Computed values

hexagonal CaMg$_4$Zn (P6$_3$/mmc) by DFT (r2SCAN) → atomic volume 23.4 Å3/atom
orthorhombic Sc$_3$Ga$_2$Ge$_3$ (Cmcm) by DFT (r2SCAN) → atomic volume 18.3 Å3/atom
monoclinic Pd$_3$AuPb$_2$Bi$_2$ (Cm) by DFT (r2SCAN) → atomic volume 21.9 Å3/atom
orthorhombic YMoO$_3$ (Pnma) by r²SCAN+U+rVV10 → atomic volume 12.3 Å3/atom
tetragonal TaVO$_4$ (I4$_1$md) by r²SCAN+U → atomic volume 11.1 Å3/atom
triclinic Ag$_{18}$PdN$_6$Se$_5$O$_{18}$ (P1) by DFT (r2SCAN) → atomic volume 14.7 Å3/atom
InTe2Se (P21/m) by rev-vdW-DF2 → atomic volume 29.8 Å3/atom
ScW2 (Fd-3m) by DFT (r2SCAN) → atomic volume 18.4 Å3/atom
BaGa2Se4 (P4/nbm) by r²SCAN+rVV10 → atomic volume 28.5 Å3/atom
BaPaO3 (Pm-3m) by r²SCAN+rVV10 → atomic volume 17.9 Å3/atom
monoclinic Ca$_6$Pd$_5$ (C2/m) by DFT (r2SCAN) → atomic volume 24.8 Å3/atom
cubic ordered Hf$_{0.5}$Zr$_{0.5}$Zn (Fm$\bar{3}$m) by DFT (r2SCAN) → atomic volume 18.0 Å3/atom
tetragonal PtSe (P4$_2$/mmc) by DFT (r2SCAN) → atomic volume 21.6 Å3/atom
Ta3Cd2N (P4132) by DFT (r2SCAN) → atomic volume 15.5 Å3/atom
rhombohedral rubidium hexahydroxostannate (R$\bar{3}$) by r²SCAN+rVV10 → atomic volume 11.0 Å3/atom
monoclinic TlIn$_7$Sb$_{24}$S$_{48}$ (Cm) by HSE06+D3 → atomic volume 24.4 Å3/atom